First-principles data

At the HSE06 with spin–orbit coupling level, conduction-band electrons in ScNb₃(PO₄)₆ (space group R3) (remark: The electrons are so heavy that they may hop rather than move in bands, which the calculation assumes) shows a highest power factor over relaxation time (300 K) of 6.3 ×10¹⁰ W/(m K² s), a highest power factor over relaxation time (600 K) of 6.2 ×10¹⁰ W/(m K² s) and a highest power factor over relaxation time (900 K) of 5.6 ×10¹⁰ W/(m K² s).
According to r2SCAN with spin–orbit coupling, conduction-band electrons in Sr₃CaO₄ (strontium calcium oxide) (space group Pm3̄m) has a highest power factor over relaxation time (300 K) of 11 ×10¹⁰ W/(m K² s), a highest power factor over relaxation time (600 K) of 30 ×10¹⁰ W/(m K² s) and a highest power factor over relaxation time (900 K) of 55 ×10¹⁰ W/(m K² s).
At the r2SCAN with spin–orbit coupling level, conduction-band electrons in NaBaP (sodium barium phosphide) (space group P6̄2m) shows a highest power factor over relaxation time (300 K) of 3.3 ×10¹⁰ W/(m K² s), a highest power factor over relaxation time (600 K) of 9.0 ×10¹⁰ W/(m K² s) and a highest power factor over relaxation time (900 K) of 16 ×10¹⁰ W/(m K² s).
At the r2SCAN with spin–orbit coupling level, conduction-band electrons in Sr₂PtTiO₆ (strontium platinum titanium oxide) (space group I4/m) (remark: The undoped crystal's own electrons and holes change the coefficient by 10 μV/K or more up to 10¹⁸ per cm³ at 900 K, and the second set's often at heavier doping and lower temperature too. Those values hang on the gap, and on giving electrons and holes the same relaxation time. r2SCAN usually makes a gap too narrow. HSE06 gives these bands a gap of 2.48 eV) shows a highest power factor over relaxation time (300 K) of 20 ×10¹⁰ W/(m K² s), a highest power factor over relaxation time (600 K) of 55 ×10¹⁰ W/(m K² s) and a highest power factor over relaxation time (900 K) of 88 ×10¹⁰ W/(m K² s).
At the r2SCAN with spin–orbit coupling level, electrons in Sr6Se5S (space group C2/m) shows a highest power factor over relaxation time (300 K) of 10 ×10¹⁰ W/(m K² s), a highest power factor over relaxation time (600 K) of 28 ×10¹⁰ W/(m K² s) and a highest power factor over relaxation time (900 K) of 48 ×10¹⁰ W/(m K² s).
At the r2SCAN with spin–orbit coupling level, conduction-band electrons in BaSrTi₂N₄ (barium strontium titanium nitride) (space group P4mm) (remark: The undoped crystal's own electrons and holes change the coefficient by 10 μV/K or more up to 10¹⁸ per cm³ at 900 K, and the second set's often at heavier doping and lower temperature too. Those values hang on the gap, and on giving electrons and holes the same relaxation time. r2SCAN usually makes a gap too narrow. HSE06 gives these bands a gap of 1.83 eV) shows a highest power factor over relaxation time (300 K) of 7.1 ×10¹⁰ W/(m K² s), a highest power factor over relaxation time (600 K) of 13 ×10¹⁰ W/(m K² s) and a highest power factor over relaxation time (900 K) of 19 ×10¹⁰ W/(m K² s).
At the r2SCAN with spin–orbit coupling level, hole transport in YAg₃Se₃ (yttrium silver selenide) (space group R3̄) (remark: The undoped crystal's own electrons and holes change the coefficient by 10 μV/K or more up to 10¹⁸ per cm³ at 900 K, and the second set's often at heavier doping and lower temperature too. Those values hang on the gap, and on giving electrons and holes the same relaxation time. r2SCAN usually makes a gap too narrow. HSE06 gives these bands a gap of 1.49 eV) shows a highest power factor over relaxation time (300 K) of 11 ×10¹⁰ W/(m K² s), a highest power factor over relaxation time (600 K) of 26 ×10¹⁰ W/(m K² s) and a highest power factor over relaxation time (900 K) of 37 ×10¹⁰ W/(m K² s).
At the r2SCAN with spin–orbit coupling level, conduction-band electrons in CaLu₂O₄ (calcium lutetium oxide) (space group Fd3̄m) shows a highest power factor over relaxation time (300 K) of 2.8 ×10¹⁰ W/(m K² s), a highest power factor over relaxation time (600 K) of 11 ×10¹⁰ W/(m K² s) and a highest power factor over relaxation time (900 K) of 24 ×10¹⁰ W/(m K² s).
At the r2SCAN with spin–orbit coupling level, hole transport in BaYAgTe₃ (barium yttrium silver telluride) (space group Cmcm) (remark: The undoped crystal's own electrons and holes change the coefficient by 10 μV/K or more up to 10¹⁸ per cm³ at 900 K, and the second set's often at heavier doping and lower temperature too. Those values hang on the gap, and on giving electrons and holes the same relaxation time. r2SCAN usually makes a gap too narrow. HSE06 gives these bands a gap of 1.09 eV) shows a highest power factor over relaxation time (with a coefficient of at least 100 microvolt per K, 300 K) of 2.8 ×10¹⁰ W/(m K² s).
According to r2SCAN with spin–orbit coupling, hole transport in ThCN (space group C2/m) has a highest power factor over relaxation time (300 K) of 16 ×10¹⁰ W/(m K² s), a highest power factor over relaxation time (600 K) of 32 ×10¹⁰ W/(m K² s) and a highest power factor over relaxation time (900 K) of 46 ×10¹⁰ W/(m K² s).
According to HSE06 with spin–orbit coupling, conduction-band electrons in glaserite-type K₃ScV₂O₈ has a highest power factor over relaxation time (300 K) of 10 ×10¹⁰ W/(m K² s), a highest power factor over relaxation time (600 K) of 24 ×10¹⁰ W/(m K² s) and a highest power factor over relaxation time (900 K) of 33 ×10¹⁰ W/(m K² s).
According to HSE06 with spin–orbit coupling, conduction-band electrons in K₂AuBi intermetallic (space group Cmcm) has a highest power factor over relaxation time (300 K) of 7.4 ×10¹⁰ W/(m K² s), a highest power factor over relaxation time (600 K) of 23 ×10¹⁰ W/(m K² s) and a highest power factor over relaxation time (900 K) of 44 ×10¹⁰ W/(m K² s).
At the r2SCAN with spin–orbit coupling level, conduction-band electrons in SrAu₂O₄ (strontium gold oxide) (space group I4₁/a) shows a highest power factor over relaxation time (300 K) of 8.8 ×10¹⁰ W/(m K² s), a highest power factor over relaxation time (600 K) of 16 ×10¹⁰ W/(m K² s) and a highest power factor over relaxation time (900 K) of 17 ×10¹⁰ W/(m K² s).
According to r2SCAN with spin–orbit coupling, conduction-band electrons in cubic cesium strontium chloride has a highest power factor over relaxation time (300 K) of 2.7 ×10¹⁰ W/(m K² s), a highest power factor over relaxation time (600 K) of 7.5 ×10¹⁰ W/(m K² s) and a highest power factor over relaxation time (900 K) of 14 ×10¹⁰ W/(m K² s).
According to r2SCAN with spin–orbit coupling, electrons in Y2O2(CN2) (space group P-3m1) has a highest power factor over relaxation time (300 K) of 7.2 ×10¹⁰ W/(m K² s), a highest power factor over relaxation time (600 K) of 21 ×10¹⁰ W/(m K² s) and a highest power factor over relaxation time (900 K) of 36 ×10¹⁰ W/(m K² s).
At the r2SCAN with spin–orbit coupling level, conduction-band electrons in Ba₂HfO₄ (barium hafnium oxide) (space group Pbam) shows a highest power factor over relaxation time (300 K) of 3.9 ×10¹⁰ W/(m K² s), a highest power factor over relaxation time (600 K) of 11 ×10¹⁰ W/(m K² s) and a highest power factor over relaxation time (900 K) of 20 ×10¹⁰ W/(m K² s).